Computed values

MACE-MPA-0+D3(BJ) (machine-learned potential) predicts that orthorhombic C₄H₁₀N₂O₄ (P2₁2₁2₁) (biaxial ε_∥ = -1%, (001) plane) has an energy relative to the unstrained cell of 0.262 meV/atom and a mean in-plane stress, positive in tension of -0.509 GPa.
MACE-MPA-0 (machine-learned potential) predicts that monoclinic ZnCu₂GeSTe₃ (Cm) (biaxial ε_∥ = -1.2%, (001) plane) has an energy relative to the unstrained cell of 1.317 meV/atom and a mean in-plane stress, positive in tension of -0.681 GPa.